Computed values

hydroxylated α-Al2O3(0001), with 15.3 bridging OH per nm², reaction O-H* + Hf(NEt2)4 → O-Hf(NEt2)3* + HNEt2 (first ligand exchange), 1.37 nm² cell by r2SCAN+rVV10 => q<sub>B</sub>(reacting H, TS) 0.55 e, q<sub>B</sub>(reacting Hf, TS) 2.50 e, q<sub>B</sub>(reacting N, TS) -1.20 e
(0001) surface of wurtzite CoO bearing 5.7 bridging OH groups per square nanometre, representing cobalt native oxide, reaction O-H* + Ru(EtCp)2 → O-Ru(EtCp)* + EtCpH (Ru(EtCp)2 = bis(ethylcyclopentadienyl)ruthenium) at a full inhibitor layer of acetylacetone (enol) (bound by Hacac + OH* → C5H7O2* + H2O; 2.8 per nm²), 1.40 nm² cell by r2SCAN+rVV10 (remark: an unconfirmed saddle; other bonds change too) => QTAIM charge of the reacting H atom at the transition state 0.44 e, QTAIM charge of the reacting Ru atom at the transition state 0.85 e, QTAIM charge of the reacting C atom at the transition state -0.21 e
β-Si<sub>3</sub>N<sub>4</sub>(0001) with 6.0 surface NH<sub>2</sub> and 6.0 surface NH species per square nanometre, reaction N-H* + SiH3(NiPr2) → N-SiH3* + HNiPr2 (first ligand exchange), 1.50 nm² cell by r2SCAN+rVV10 => q<sub>B</sub>(reacting H, TS) 0.48 e, q<sub>B</sub>(reacting Si, TS) 2.90 e
amorphous HfO<sub>2</sub> with 6.7 OH/nm², reaction O-H* + HfCl4 → O-HfCl3* + HCl at a full inhibitor layer of trimethoxy(propyl)silane (bound by Si(nPr)(OMe)3 + H* → SiC5H13O2* + CH4O; 2.5 per nm²), less one molecule per cell,, 1.19 nm² cell by r2SCAN+rVV10 (remark: one patch of a glass that a learned potential made) => QTAIM charge of the reacting H atom at the transition state 0.56 e, QTAIM charge of the reacting Hf atom at the transition state 2.55 e, QTAIM charge of the reacting Cl atom at the transition state -0.68 e
bare Ru(0001) surface, reaction [C4H10O3P]H* + MoO2Cl2 → [C4H10O3P]MoOCl2(OH)* at a full inhibitor layer of butylphosphonic acid (bound by BuPO3H2 → PC4H10O3* + ½ H2; 5.7 per nm²), 1.57 nm² cell by r2SCAN+rVV10 (remark: an inhibitor lifts off the surface, over an unknown barrier; an unconfirmed saddle; its electronic state is in doubt; the reference layer relaxed to a lower form) => QTAIM charge of the reacting H atom at the transition state 0.64 e, QTAIM charge of the reacting Mo atom at the transition state 2.45 e
amorphous SiO<sub>2</sub> with 4.1 OH/nm², reaction O-H* + Hf(MeCp)2Me(OMe) → O-Hf(MeCp)2Me* + MeOH (Hf(MeCp)2Me(OMe) = methoxo(methyl)bis(methylcyclopentadienyl)hafnium) at a full inhibitor layer of trimethoxy(propyl)silane (bound by Si(nPr)(OMe)3 + H* → SiC5H13O2* + CH4O; 2.8 per nm²), less one molecule per cell,, 1.45 nm² cell by r2SCAN+rVV10 (remark: one patch of a glass that a learned potential made; the slab has a lower form) => QTAIM charge of the reacting H atom at the transition state 0.67 e, QTAIM charge of the reacting Hf atom at the transition state 2.28 e
bare W(110) surface, reaction nPrCOOH → C4H7O* + O* + H* (in which further bonds part too; nPrCOOH = butanoic acid), 1.13 nm² cell by r2SCAN+rVV10 => QTAIM charge of the reacting H atom at the transition state 0.18 e
amorphous Ta<sub>2</sub>O<sub>5</sub> with 4.7 OH/nm², reaction O-H* + Hf(NO3)4 → O-Hf(NO3)3* + HNO3, 1.27 nm² cell by r2SCAN+rVV10 (remark: one patch of a glass that a learned potential made; the saddle may be that of another motion; the slab has a lower form) => QTAIM charge of the reacting H atom at the transition state 0.65 e, QTAIM charge of the reacting Hf atom at the transition state 2.68 e
hydroxylated monoclinic ZrO2(-111), with 4.5 bridging OH per nm², reaction C4H12NOSi* + H* → C4H13NOSi at a full inhibitor layer of bis(dimethylamino)dimethylsilane (bound by SiMe2(NMe2)2 + H* → SiC4H12N* + C2H7N; 2.3 per nm²), 1.33 nm² cell by r2SCAN+rVV10 => QTAIM charge of the reacting H atom at the transition state 0.65 e, QTAIM charge of the reacting N atom at the transition state -1.48 e
model native oxide of W: a-WO<sub>3</sub>, 4.1 OH nm⁻², reaction [C4H9O3P]H* + Ru(EtCp)2 → [C4H9O3P]Ru(EtCp)* + EtCpH (Ru(EtCp)2 = bis(ethylcyclopentadienyl)ruthenium) at a full inhibitor layer of butylphosphonic acid (bound by BuPO3H2 + OH* → PC4H10O3* + H2O; 1.4 per nm²), 1.46 nm² cell by r2SCAN+rVV10 (remark: may be too low, as electrons probably enter the slab's coarsely sampled conduction band; one patch of a glass that a learned potential made) => QTAIM charge of the reacting H atom at the transition state 0.42 e, QTAIM charge of the reacting Ru atom at the transition state 0.90 e, QTAIM charge of the reacting C atom at the transition state -0.18 e
hydroxylated wurtzite ZnO(10-10), with 3.0 terminal OH, 3.0 bridging OH and 3.0 H2O per nm², reaction O-H* + Hf(NEtMe)4 → O-Hf(NEtMe)3* + HNEtMe (first ligand exchange), 1.34 nm² cell by r2SCAN+rVV10 => q<sub>B</sub>(reacting H, TS) 0.58 e, q<sub>B</sub>(reacting Hf, TS) 2.49 e, q<sub>B</sub>(reacting N, TS) -1.23 e
TiN(100) (clean surface), reaction C2H5O* + H2O → EtOH + OH* at a full inhibitor layer of ethanol (bound by EtOH → C2H5O* + ½ H2; 6.7 per nm²), 1.78 nm² cell by r2SCAN+rVV10 (remark: the reference surface relaxed to a lower form) => QTAIM charge of the reacting H atom at the transition state 0.64 e